Calculated properties

1. Ca3Te2Se [P-3m1]: r²SCAN+rVV10 per-atom electron population of the occupied Te(5s) states 1.8, Te 5s-band center vs. VBM (occupied states) -10.10 eV, per-atom electron population of the occupied Te(5p) states 5.4, Te 5p-band center vs. VBM (occupied states) -1.64 eV, per-atom electron population of the occupied Se(4p) states 5.4, Se 4p-band center vs. VBM (occupied states) -2.21 eV
2. RnF4 [P21/c]: r²SCAN+rVV10 per-atom electron population of the occupied Rn(6p) states 3.2, Rn 6p-band center vs. VBM (occupied states) -4.28 eV, per-atom electron population of the occupied F(2p) states 5.5, F 2p-band center vs. VBM (occupied states) -3.13 eV
3. SrYCuS3 [P21/m]: r2SCAN meta-GGA per-atom electron population of the occupied Y(4d) states 1.8, per-atom electron population of the occupied Cu(3d) states 9.7, Cu 3d-band center vs. VBM (occupied states) -2.05 eV, per-atom electron population of the occupied S(3p) states 5.0, S 3p-band center vs. VBM (occupied states) -3.23 eV
4. monoclinic C₁₆H₁₂I₂MnN₈ [C2/c, No. 15]: r²SCAN+rVV10 per-atom electron population of the occupied Mn(3d) states 5.3, Mn 3d-band center vs. VBM (occupied states) -2.14 eV, per-atom electron population of the occupied C(2p) states 2.4, C 2p-band center vs. VBM (occupied states) -6.26 eV, per-atom electron population of the occupied N(2p) states 3.3, N 2p-band center vs. VBM (occupied states) -4.92 eV